δ-Ni3Nb
functional: WC
density of states within about 0.2 eV of the Fermi energy: 0.658 states/eV per atom

tetragonal Pb2Rh [No. 140], (101)-oriented surface, 11.0 Å thin film
functional: PBEsol
density of states within about 0.2 eV of the Fermi energy: 0.644 states/eV per atom

zinc-blende SnGe
functional: PBE+D3(BJ)
remark: doubtful
density of states within about 0.2 eV of the Fermi energy: 0.036 states/eV per atom

orthorhombic SnNi [No. 62], (110)-oriented surface, 9.6 Å thin film
functional: LDA
density of states within about 0.2 eV of the Fermi energy: 0.513 states/eV per atom

trigonal Si2CGe [No. 156], (11-20)-oriented surface, 5.2 Å thin film
functional: LDA
remark: doubtful
density of states within about 0.2 eV of the Fermi energy: 0.145 states/eV per atom

Zr [Fm-3m], (001) surface, 6.7 Å film
functional: MS2
density of states within about 0.2 eV of the Fermi energy: 1.926 states/eV per atom

MnNb, thin film exposing the (010) face, parent-cubic {110} orientation, with a thickness of about 11 Å
functional: PBE
density of states within about 0.2 eV of the Fermi energy: 1.004 states/eV per atom
spin polarization near the Fermi level: 12.00 %
highest spin magnetic moment among all atomic sites: 2.062 μ_B

TaNb2Ru9 [P-3m1], (0001) surface, 20.0 Å film
functional: LDA
density of states within about 0.2 eV of the Fermi energy: 1.086 states/eV per atom

Ni3S2, (10-11) film, about 12 Å thick, with Al for the outermost Ni
functional: AM05
density of states within about 0.2 eV of the Fermi energy: 0.518 states/eV per atom

tetragonal Zn2BaP2 [No. 139]
functional: optB86b-vdW
density of states within about 0.2 eV of the Fermi energy: 0.039 states/eV per atom

orthorhombic CGeSi4 [No. 44]
functional: PBE
remark: doubtful
density of states within about 0.2 eV of the Fermi energy: 0.070 states/eV per atom

hexagonal Ni2SeS [No. 187], (11-20)-oriented surface, 7.1 Å thin film
functional: BLYP
density of states within about 0.2 eV of the Fermi energy: 1.027 states/eV per atom